crystal, space group, system, functional, result
KBaBi2O6, I-42m, -, DFT (r2SCAN), "current spin polarisation (positive for majority spin) 0.00 %; lowest plasma frequency ωp along any direction 3.81 eV; maximum plasma frequency over all directions 3.90 eV; ρλ figure of merit 36.7 10⁻¹⁶ Ω m²; resistivity × electron MFP, best axis 35.9 10⁻¹⁶ Ω m²; (ρλ)_max (worst axis) 37.1 10⁻¹⁶ Ω m²"
In3Se4, R-3m, "wavelength: 633, thickness: 10", DFT (r2SCAN), "minimum plasma frequency over polarization directions 1.02 eV; plasma frequency anisotropy ωp,mid/ωp,max along the principal axes 1; width of the transparency window above the lowest plasmon 0.00 eV; reflectivity R(λ = 633 nm) 21 %; localised surface plasmon Q factor (−ε1/ε2) for 633 nm light 0.00; CIELAB L* 58"
ordered CuBSe1.5S0.5, C2, -, r²SCANh, calculated E_gap 2.27 eV
Ag2HgSnTe4, I-4, temperature: 300, Boltzmann equation in r²SCAN+rVV10, "r2SCAN BTE mode-averaged phonon linewidth normalized by frequency at 300 K 5.88 %; Wigner coherence term as a fraction of the total lattice thermal conductivity at 300 K (r2SCAN, Boltzmann transport) 14.56 %"